DFT results

crystal  symmetry  case  method  remark  result
niobium trialuminide (211) surface  I4/mmm, no. 139  outer planes as cut: Al/Al/Nb/Al at depths of 0.0/0.4/0.8/1.3 Å, axes: 3.8 × 3.8 × 8.6 Å  RPBE//rev-vdW-DF2  not checked against measurements  surface formation energy (at mid-range chemical potentials) 2.02 J/m^2
a free-standing (101) film of 6 cation layers cut from rutile (P42/mnm) SnO2  -  with 1 NH3 taken up on each face per 27 Å² cell  r²SCAN+rVV10  not checked against measurements  surface formation energy (mean of both faces, relative to the crystal and free NH3 at 0 K) 0.83 J/m^2; E − E(bulk P42/mnm rutile + free NH3) at 0 K 235.0 meV per cation; average adsorption energy E_ads per NH3 molecule, referenced to the clean slab (negative if favourable) -1.868 eV
substrate-free ultrathin HfO2 film (polar orthorhombic Pmn21 parent phase, (010) orientation, 8 cation layers)  -  indexed on a 3.4 × 5.1 × 3.8 Å cell, bare  one-shot HSE06 on r²SCAN+rVV10 orbitals and geometries  not checked against measurements; it may have no barrier to the lower form; only metastable  surface formation energy (mean of both faces) 0.80 J/m^2; total energy relative to the bulk m-phase (P21/c) 297.2 meV per cation
a free-standing (11-20) film of 4 cation layers cut from α (corundum, R-3c) Al2O3  -  indexed on a 4.8 × 4.8 × 13.0 Å cell, bare  r²SCAN+rVV10  not checked against measurements  surface formation energy (mean of both faces) 2.53 J/m^2; energy relative to the bulk α (corundum, R-3c) phase 700.5 meV per cation; absolute vacuum-level difference between the two surfaces 0.00 eV
free-standing (100) slab of polar orthorhombic (Pca21) ZrO2 with 2 cation layers  -  polar axis c, with 2 × (O replaced by 2 F) on each face per 26 Å² cell  one-shot HSE06 on r²SCAN+rVV10 orbitals and geometries  not checked against measurements  surface formation energy (mean of both faces, relative to the crystal and free HF and H2O at 0 K) -1.10 J/m^2; energy with respect to the bulk monoclinic (P21/c) phase and isolated HF and H2O molecules at 0 K -821.0 meV per cation; energy of the parent bulk crystal relative to the bulk monoclinic (P21/c) phase 62.4 meV per cation
wurtzite AlN (11-20) slab model (space group P63mc, 10 cation layers, no substrate)  -  at -2% biaxial strain, bare  PBEsol on r²SCAN+rVV10 geometries  not checked against measurements  surface formation energy (mean of both faces, relative to the equally strained crystal) 2.55 J/m^2; energy relative to the bulk wurtzite (P63mc) phase without strain 436.0 meV per cation; energy of the equally strained crystal that it was cut from relative to the bulk wurtzite (P63mc) phase without strain 27.8 meV per cation; absolute vacuum-level difference between the two surfaces 0.00 eV
a free-standing (10-10) film of 6 cation layers cut from wurtzite (P63mc) GaN  -  2×1 cell, with 2 H2O taken up on each face per 33 Å² cell  r²SCAN+rVV10  this method missed its lab check  surface formation energy (mean of both faces, relative to the crystal and free H2O at 0 K) -0.43 J/m^2; average adsorption energy E_ads per H2O molecule, referenced to the clean slab (negative if favourable) -2.601 eV
free-standing (011) slab of polar orthorhombic (Pca21) Hf0.5Zr0.5O2 with 8 cation layers  -  polar axis c, Hf and Zr in alternate planes, 1×2 cell, with 1 × (O²⁻ added on the positive face and O²⁻ taken off on the negative face) per 75 Å² cell  PBEsol on r²SCAN+rVV10 geometries  not checked against measurements  surface formation energy (mean of both faces) 1.54 J/m^2; total energy relative to the bulk m-phase (P21/c) 506.2 meV per cation; energy of the parent bulk crystal relative to the bulk monoclinic (P21/c) phase 55.2 meV per cation; vacuum level on the side the polarization points toward minus that on the opposite side -0.16 eV
free-standing fluorite (Fm-3m) CeO2(111) slab with 3 cation layers  -  bare  HSE06 on r²SCAN+rVV10 geometries  not checked against measurements  surface formation energy (mean of both faces) 0.81 J/m^2; energy relative to the bulk cubic (fluorite, Fm-3m) phase 431.3 meV per cation; absolute vacuum-level difference between the two surfaces 0.01 eV
cobalt disilicide (111) surface  Fm-3m, no. 225  outer planes as cut: Si/Si/Co/Si at depths of 0.0/1.5/2.3/3.1 Å  optB88-vdW//rev-vdW-DF2  not checked against measurements  surface formation energy (at mid-range chemical potentials) 1.93 J/m^2
rhodium silicide (201) surface  Pnma, no. 62  outer planes as cut: Rh/Rh/Si/Si at depths of 0.0/0.2/0.3/1.2 Å, axes: 5.6 × 3.1 × 6.4 Å  RPBE//rev-vdW-DF2  not checked against measurements  surface formation energy (at mid-range chemical potentials) 2.15 J/m^2
titanium monosilicide (210) surface  Pnma, no. 62  outer planes as cut: Si2/Si2/Ti2/Ti2 at depths of 0.0/1.6/1.8/2.3 Å, axes: 6.5 × 3.6 × 5.0 Å  RPBE//rev-vdW-DF2  not checked against measurements  surface formation energy (at mid-range chemical potentials) 1.86 J/m^2
freestanding (101)-oriented rutile TiO2 (P42/mnm) film 6 cation layers thick  -  2×1 cell, with 1 H2O taken up on each face per 50 Å² cell  r²SCAN on r²SCAN+rVV10 geometries  the same calculation in r2SCAN+rVV10 missed its lab check  surface formation energy (mean of both faces, relative to the crystal and free H2O at 0 K) 0.78 J/m^2; average adsorption energy E_ads per H2O molecule, referenced to the clean slab (negative if favourable) -1.448 eV
zirconium disilicide (021) surface  Cmcm, no. 63  outer planes as cut: Si/Si/Si/Zr at depths of 0.0/0.9/1.3/2.0 Å, axes: 3.7 × 14.8 × 3.7 Å  rev-vdW-DF2  not checked against measurements; the surface reconstructs far from this termination  surface formation energy (at mid-range chemical potentials) 1.82 J/m^2; surface formation energy (Si-poor limit) 1.84 J/m^2; surface formation energy (Si-rich limit) 1.79 J/m^2
copper  Fm-3m, no. 225  (11 9 -1)-oriented surface, unreconstructed, vicinal to (110)  LDA on rescaled PBEsol geometries  not checked against measurements  surface formation energy 2.13 J/m^2
ruthenium aluminide  Pm-3m, no. 221  (4 4 -1)-oriented surface, unreconstructed, vicinal to (110), second lowest-energy edge termination in PBEsol at midway chemical potentials, whose least coordinated atom is Ru with 7 neighbours, with 0.5 fewer Al atoms per period than the crystal and its terraces would have  RPBE on rescaled PBEsol geometries  not checked against measurements  surface formation energy (chemical potentials midway between the pure elements' limits) 2.46 J/m^2
nickel monoaluminide (210) surface  Pm-3m, no. 221  unreconstructed, vicinal to (110), lowest-energy edge termination in PBEsol at midway chemical potentials, whose least coordinated atom is Al with 8 neighbours, with 0.5 more Al atoms per period than the crystal and its terraces would have  DFT (PBEsol)  not checked against measurements  surface formation energy (chemical potentials midway between the pure elements' limits) 2.01 J/m^2
freestanding Ga2O3 membrane with (100) faces and 6 cation layers, taken from the β polymorph (C2/m)  -  indexed on a 12.2 × 3.0 × 5.8 Å cell, bare  r²SCAN+rVV10  not checked against measurements  surface formation energy (mean of both faces) 0.89 J/m^2; energy relative to the bulk β (C2/m) phase 163.5 meV per cation; absolute vacuum-level difference between the two surfaces 0.00 eV
freestanding (001)-oriented film of GeO2 in the α-PbO2 structure (Pbcn, 3 cation layers thick)  -  indexed on a 4.3 × 5.3 × 4.8 Å cell, bare  r²SCAN on r²SCAN+rVV10 geometries  not checked against measurements; it may have no barrier to the lower form; only metastable  surface formation energy (mean of both faces) 1.63 J/m^2; total energy minus that of the bulk rutile (P42/mnm) phase 885.8 meV per cation; absolute vacuum-level difference between the two surfaces 0.00 eV
(210) slab in vacuum with 19 cation layers cleaved from bulk rock-salt MgO (space group Fm-3m)  -  bare  one-shot HSE06 on r²SCAN+rVV10 orbitals and geometries  not checked against measurements  surface formation energy (mean of both faces) 1.74 J/m^2; energy relative to the bulk rock salt (Fm-3m) phase 223.9 meV per cation
titanium disilicide (010) surface  Fddd, no. 70  outer planes as cut: Si/Ti/Si/Si at depths of 0.0/0.7/1.4/2.1 Å, axes: 4.8 × 8.3 × 8.5 Å  rev-vdW-DF2  not checked against measurements  surface formation energy 2.07 J/m^2
HfSi  Pnma  (101) surface, outer planes as cut: Si/HfSi/Hf/Hf at depths of 0.0/0.4/1.5/1.9 Å, axes: 6.9 × 3.8 × 5.2 Å  RPBE//rev-vdW-DF2  not checked against measurements  surface formation energy 2.01 J/m^2